First-principles data

We ran r2SCAN on RuNbO4 (space group I4_1md, No. 109) and found that its relative change in magnetic moment per unit volumetric strain, (dM/M)/(dV/V) is 0.13 and its bulk modulus −V(∂P/∂V) is 251 GPa.
We ran r2SCAN on V4Fe5Zn (space group P4/mmm, No. 123) and found that its relative change in magnetic moment per unit volumetric strain, (dM/M)/(dV/V) is 2.23 and its bulk modulus −V(∂P/∂V) is 121 GPa.